Ba2FeNbO6 (Fm-3m)
functional: PBEsol+SOC
remark: not the ground state
highest spin moment of any atom: 3.968 Bohr magnetons
max. abs. orbital moment on a single atom: 0.021 Bohr magnetons

VTi3Ge4Si4 (C2, monoclinic)
functional: r2SCAN+SOC
electronic DOS in a window of about ±0.4 eV centered on the Fermi energy: 0.324 states/eV per atom

cobalt aluminum chloride CoAlCl6 (C2, monoclinic), freestanding sheet, 3 layers
functional: HISS
IP: 9.1 eV

fluorite-type CoSi2, Pt-for-Si substitution, 1 in 16
functional: DFT (LDA)
electronic DOS in a window of about ±0.4 eV centered on the Fermi energy: 0.376 states/eV per atom

yttrium scandium gallium nitride Y6ScGaN8 (P2/m, monoclinic), neutral interstitial Li atom, 32-atom cell, from the pure elements
functional: DFT (r2SCAN)
remark: doubtful: a reported test of magnetic order or of stability may not show what is said of it
defect formation enthalpy ΔHf: 0.5 eV

intermetallic Sc3RuAg2 (P4/mmm, tetragonal), neutral missing Sc atom (14-fold site), 24-atom cell
functional: HISS
electronic DOS in a window of about ±0.4 eV centered on the Fermi energy: 0.444 states/eV per atom

half-Heusler PdZrGe
functional: MS2
calculated largest energy gap near the Fermi level: 0.642 eV
calculated HOMO-LUMO gap: 0.642 eV

V3Mo4 (R-3), W substituting for Mo (next to 2 Mo and 6 V), 1 in 16
functional: DFT-PBEsol
substitution energy E_sub: 0.1 eV

WMo4S5Se5 (Cm), sheet, 1 layer
functional: r2SCAN+D3(BJ)
remark: doubtful
EA: 4.1 eV

MnV2Co6Ge3 (Immm)
functional: r2SCAN+rVV10
net spin moment: 0.9 μB/atom

CaKClBr2 (Cmcm, orthorhombic)
functional: SevenNet-0 (machine-learned potential)
B0: 17 GPa

indium gallium selenide InGaSe3 (C2/m, monoclinic), freestanding sheet, 2 layers
functional: EV93
IP: 5.8 eV

intermetallic EuIrSn2(010) slab (Cmcm, orthorhombic), 5.5 Å film
functional: HISS
calculated band gap: 0.0 eV

zirconium tantalum silicide Zr3TaSi2 (Fmm2, orthorhombic), (110)-oriented surface, 6.8 Å film
functional: DFT (r2SCAN)
work function Φ: 3.4 eV

rhodium cobalt sulfide RhCo8S8 (I4/mmm, tetragonal), Zn-for-Co substitution, 1 in 16
functional: DFT (r2SCAN)
unit-cell parameter a: 6.976 angstrom
c-axis length: 9.865 angstrom
mean dopant–neighbour distance over the 4 closest atoms: 2.321 angstrom
ΔV_atom/V_atom: 1.699 %

Ca6Si2SO (C2/m, monoclinic)
functional: PBEsol+D3
conduction-band effective mass: 0.21 m₀